According to r2SCAN+rVV10, ThBi (Pm-3m) has an ε2^inter(0.5 eV) of 17, an ε2^inter(0.75 eV) of 18, an ε2^inter(1 eV) of 17, an ε2^inter(1.25 eV) of 16, an ε2^inter(1.5 eV) of 16 and an ε2^inter(2 eV) of 20. At the r2SCAN level, Nb2BAs (P63/mmc) shows a real relative permittivity (n² − k²) at 633 nm of 3.4 and an Im(ε) at 633 nm of 15. At the r2SCAN+U level, Ba2GaWO6 (R-3m) shows a bandgap pressure coefficient αP of 3.6 meV/GPa, a computed ∂Eg/∂(ln V) of -0.49 eV, a computed V(∂Eg^dir/∂V) of -1.09 eV, a slope of ln(magnetic moment) vs. ln(volume) of 0.14 and a bulk modulus B of 136 GPa. At the r2SCAN level, ZrNbSi (P4/nmm) shows a bare intraband plasma frequency ħω_p of 4.24 eV, a lowest of the three principal unscreened plasma energies of 2.97 eV, a lowest plasmon excitation energy of 18.09 eV, a solar energy absorption of an opaque layer of 43 %, a visible light transmittance of a 10 nm film of 22 % and a bandwidth of hyperbolic dispersion of 0.00 eV. At the r2SCAN shifted to the HSE06 gap level, SrGeP2 (C2/c) shows a computed excess of the optical onset over the energy gap of 0.41 eV, a photon energy at which the direct absorption coefficient reaches 10 μm⁻¹ of 2.56 eV, a direct absorption coefficient at 589 nm of 2.1 per μm and a maximum theoretical PV efficiency for a 0.5-micrometer-thick absorber (direct absorption only) of 18.9 %. According to r2SCAN, ScTiAg4Al2 (P4/mmm) has an Al 3p PDOS per atom integrated over occupied states of 2.9 and a DOS-weighted average of E − EF over occupied Al 3p states of -3.13 eV. According to r2SCAN, LaAlGe2 (Cmcm) has a principal component of the electric field gradient at the lanthanum site of 6.26 ×10²¹ V/m², an EFG asymmetry parameter η at the La site of 0.54, a La quadrupolar coupling constant CQ (absolute value) of 31.2 MHz, a frequency of the uppermost La NQR line of 6.48 MHz, a principal component of the electric field gradient at the aluminum site of -0.81 ×10²¹ V/m² and an EFG asymmetry parameter η at the Al site of 0.05. According to r2SCAN+rVV10, C11H11BF2O3S (P-1) has a formation energy from the elements of -0.5 eV/atom. At the r2SCAN level, YRuAsO (P4/nmm) shows a density of states at the Fermi energy of 0.23 per eV per atom. At the r2SCAN+rVV10 level, Ba2La4As3O2 (I4/mmm) shows a shear modulus of 30.8 GPa, a Young's modulus (Y) of 79.3 GPa, a Poisson ratio of 0.29, a volumetric mass density of 6.04 g/cm^3, a bulk modulus B of 61.7 GPa and a universal anisotropy index A^U of 0.42. At the r2SCAN level, Zr2AlN (R-3m) shows a density of states at the Fermi energy of 0.36 per eV per atom. According to r2SCAN+U+rVV10, CsAgCrCl6 (C2) has an electron band mass of 15.00 m0.